Within HSE06, a pair made of an O self-interstitial and Cl incorporated on the O sublattice (O_i–Cl_O) in sapphire (aluminum(III) oxide) (charge 0, spin 1/2, about C1 symmetry, nucleus: O with 3 Al at 1.84 to 1.95 Å and 1 O at 1.86 Å, part of the defect and with the most spin) (remark: this charge is never the stable one) is found to have a PAW-sphere p spin population of the atom of 0.426 electrons.

A pair made of Ge incorporated on the Si sublattice and Ge incorporated on the Si sublattice (Ge_Si–Ge_Si) in β-trisilicon tetranitride [P63/m] (charge -1, spin 1/2, about C1 symmetry, nucleus: N with 2 Si at 1.65 to 1.68 Å and 1 Ge at 1.91 Å, 1.91 Å from the atom with the most spin) was studied in HSE06 (remark: this charge is never the stable one), where its PAW-sphere p spin population of the atom equals 0.090 electrons.